Task: estimate the PBEsol result for Br₄HgLi₂ [I4̄2m].
Answer: static dielectric constant κ 7

Q: What does PBEsol give for BaO₈Ta₂Ti [C2/m]?
A: The static dielectric constant κ is 17.

Task: estimate the r²SCAN result for Mg2Zn2S2SeTe [Pm].
Answer: static dielectric constant κ 8

Task: estimate the PBEsol result for Cd₆S₄SeTe [Cm] (remark: doubtful).
Answer: static dielectric constant κ 10

Task: estimate the r²SCAN+D3(BJ) result for I₆KLaNa₂ [R3] (+1.5% (0001) biaxial strain).
Answer: static dielectric constant κ 6

Task: estimate the PBEsol result for Sn3Zn2SeSTe3 [Cm] (on the lattice of Pb3Zn2SeSTe3) (remark: doubtful).
Answer: static dielectric constant κ 22

Q: What does r²SCAN give for F₂HNa [P6₃/mmc]?
A: The static dielectric constant κ is 5.

Q: What does PBEsol give for Zr3Pd4Bi4 [I-42m] (remark: doubtful)?
A: The static dielectric constant κ is 26.